Crystal; Space group; Case; Functional; Energy of a vacancy of the most electronegative element [eV]; Change of the net moment by a vacancy [μB]
La3FeO6; Cmc21; neutral O vacancy; r2SCAN; 4.88; -2
Ta3C2N; R-3m; neutral vacant N site; r2SCAN; 2.10; 0.00
TiZr5O2; P2221; neutral vacant O site; r2SCAN; 6.13; 0.00